a-InGaZnO4 obtained at a quenching rate of 270 K ps⁻¹, In atom (neighbours O at 2.08, 2.11, 2.13 and 2.48 Å; H at 1.85 Å; nearest metal Ga at 3.03 Å; 1.85 Å from the defect) at an O vacancy holding one H (charge -1; as H on metal; the missing O was bonded to 2 In and 1 Ga; nearest metals Ga at 1.6 Å, In at 2.1 Å, In at 2.7 Å, Ga at 3.5 Å and Ga at 3.6 Å) by r²SCAN (remark: not checked against measurements; a learned potential made the glass; it may ionize in a larger cell; metals trap two of the electrons, and in HSE06 such forms are almost never as stable as charge +1; without the cell's charged background, about 0.2 eV higher per unit of positive charge; with the core hole its sign may differ) → initial-state In 1s binding-energy shift (relative to its element's mean in the defect-free film) 0.13 eV, initial-state In 1s binding-energy shift (relative to the same atom without the defect) 0.39 eV